First-principles data

Formula	Symmetry	Theory	Formation energy [eV per atom]
K2HfO3	P63/mcm	r²SCAN	-2.72
Pd₂RuTa	P4/mmm, #123	r²SCAN	-0.35